DFT results

Crystal  Symmetry  System  Theory  Remark  WF [eV]
orthorhombic ZrIrCu intermetallic  Cmcm, No. 63  (100)-oriented surface, slab thickness = 4.2 Å  DFT-r2SCAN  -  4.65
tetragonal Hf2TiNi intermetallic  P4/mmm, No. 123  (110)-oriented surface, slab thickness = 6.6 Å  DFT-PBEsol  -  3.98
rhombohedral TaMo6 intermetallic  R-3, No. 148  (11-20)-oriented surface, slab thickness = 11.8 Å  WC  -  4.03
tetragonal La2SbO2  I4/mmm, No. 139  (101)-oriented surface, slab thickness = 7.7 Å  r2SCAN+SOC  doubtful: the cells may differ in a second way, such as a distortion that only some of them made, so their differences needn't come from the stated change  1.70
hexagonal GdGa2 intermetallic  P6/mmm, No. 191  (10-11)-oriented surface, slab thickness = 10.8 Å  DFT-r2SCAN  -  4.01
monoclinic hafnium cobalt silicide Hf2CoSi2  C2/m, No. 12  (010)-oriented surface, slab thickness = 3.8 Å  DFT-PBEsol  -  4.46
orthorhombic Fe5NiAl6 intermetallic  Cmmm, No. 65  (010)-oriented surface, slab thickness = 12.1 Å  DFT-PBEsol  -  4.71
tetragonal MgPt2In intermetallic  I4/mmm, No. 139  (100)-oriented surface, slab thickness = 6.2 Å  DFT-HSE06  -  4.10
tetragonal CaZnGa3 intermetallic  I4mm, No. 107  (100)-oriented surface, slab thickness = 6.2 Å  DFT-r2SCAN  -  4.01
VGaO2  R-3m  (11-20) surface, 6.9 Å film  DFT-HSE06  -  3.74
hexagonal indium vanadium selenide InVSe2  P-6m2, No. 187  (11-20)-oriented surface, slab thickness = 9.8 Å  DFT (LDA)  -  4.75
Ti2NbRu3 intermetallic  -  (110) surface slab, parent-cubic {110} orientation, thickness of about 9 Å, with replacement of the outermost ruthenium by aluminum  DFT-r2SCAN  -  4.50